Calculated properties

gaseous GaMe(OH)2, name: dihydroxo(methyl)gallium
functional: binary-encounter-Bethe (BEB) theory on G0W0 levels//ωB97X-D3(BJ)
remark: not checked against measurements
total EI cross section (12 eV): 0.103 Å²
total EI cross section (15 eV): 0.981 Å²
total EI cross section (20 eV): 3.08 Å²
total EI cross section (30 eV): 6.14 Å²
total EI cross section (50 eV): 9.07 Å²
total EI cross section (70 eV): 9.96 Å²

gaseous BrCN, name: cyanogen bromide
functional: binary-encounter-Bethe (BEB) theory on G0W0 levels//ωB97X-D3(BJ)
remark: not checked against measurements
total EI cross section (12 eV): 0.00352 Å²
total EI cross section (15 eV): 0.641 Å²
total EI cross section (20 eV): 2.24 Å²
total EI cross section (30 eV): 4.49 Å²
total EI cross section (50 eV): 6.40 Å²
total EI cross section (70 eV): 6.83 Å²

gaseous OsF4, name: osmium tetrafluoride
functional: binary-encounter-Bethe (BEB) theory on G0W0 levels//ωB97X-D3(BJ)
remark: not checked against measurements; a ground state's spin is unsure
total EI cross section (12 eV): 0.00735 Å²
total EI cross section (15 eV): 0.203 Å²
total EI cross section (20 eV): 1.67 Å²
total EI cross section (30 eV): 4.62 Å²
total EI cross section (50 eV): 7.66 Å²
total EI cross section (70 eV): 8.92 Å²

gaseous AlMe2(OCH2CF3), name: dimethyl(2,2,2-trifluoroethoxo)aluminium
functional: binary-encounter-Bethe (BEB) theory on G0W0 levels//ωB97X-D3(BJ)
remark: not checked against measurements
total EI cross section (12 eV): 0.271 Å²
total EI cross section (15 eV): 1.48 Å²
total EI cross section (20 eV): 4.97 Å²
total EI cross section (30 eV): 10.8 Å²
total EI cross section (50 eV): 16.2 Å²
total EI cross section (70 eV): 17.8 Å²

gaseous IO2, name: iodine dioxide
functional: binary-encounter-Bethe (BEB) theory on G0W0 levels//ωB97X-D3(BJ)
remark: not checked against measurements
total EI cross section (12 eV): 0.181 Å²
total EI cross section (15 eV): 0.926 Å²
total EI cross section (20 eV): 2.61 Å²
total EI cross section (30 eV): 4.96 Å²
total EI cross section (50 eV): 7.08 Å²
total EI cross section (70 eV): 7.66 Å²

gaseous NbCl4(OiPr), name: tetrachloro(isopropoxo)niobium
functional: binary-encounter-Bethe (BEB) theory on Hartree-Fock orbitals with an ωB97M-V threshold
remark: not checked against measurements
total EI cross section (12 eV): 0.199 Å²
total EI cross section (15 eV): 1.92 Å²
total EI cross section (20 eV): 7.52 Å²
total EI cross section (30 eV): 15.5 Å²
total EI cross section (50 eV): 22.4 Å²
total EI cross section (70 eV): 24.1 Å²

gaseous SnH3Et, name: ethyltrihydridotin
functional: binary-encounter-Bethe (BEB) theory on G0W0 levels//ωB97X-D3(BJ)
remark: not checked against measurements
total EI cross section (12 eV): 0.381 Å²
total EI cross section (15 eV): 1.93 Å²
total EI cross section (20 eV): 4.86 Å²
total EI cross section (30 eV): 8.72 Å²
total EI cross section (50 eV): 11.3 Å²
total EI cross section (70 eV): 11.5 Å²

gaseous BMe2(NCO), name: (isocyanato)dimethylborane
functional: binary-encounter-Bethe (BEB) theory on G0W0 levels//ωB97X-D3(BJ)
remark: not checked against measurements
total EI cross section (12 eV): 0.135 Å²
total EI cross section (15 eV): 0.981 Å²
total EI cross section (20 eV): 3.68 Å²
total EI cross section (30 eV): 7.91 Å²
total EI cross section (50 eV): 11.6 Å²
total EI cross section (70 eV): 12.6 Å²

gaseous GeOBr2, name: dibromooxogermanium
functional: binary-encounter-Bethe (BEB) theory on Hartree-Fock orbitals with an ωB97M-V threshold
remark: not checked against measurements
total EI cross section (12 eV): 0.169 Å²
total EI cross section (15 eV): 1.47 Å²

gaseous IrOF4, name: tetrafluorooxoiridium
functional: binary-encounter-Bethe (BEB) theory on G0W0 levels//ωB97X-D3(BJ)
remark: not checked against measurements
total EI cross section (12 eV): 0.00164 Å²
total EI cross section (15 eV): 0.213 Å²
total EI cross section (20 eV): 1.68 Å²
total EI cross section (30 eV): 5.00 Å²
total EI cross section (50 eV): 8.57 Å²
total EI cross section (70 eV): 10.1 Å²

gaseous MePO3H2, name: methylphosphonic acid
functional: binary-encounter-Bethe (BEB) theory on G0W0 levels//ωB97X-D3(BJ)
remark: not checked against measurements
total EI cross section (12 eV): 0.0915 Å²
total EI cross section (15 eV): 0.754 Å²
total EI cross section (20 eV): 2.90 Å²
total EI cross section (30 eV): 6.46 Å²
total EI cross section (50 eV): 9.89 Å²
total EI cross section (70 eV): 11.0 Å²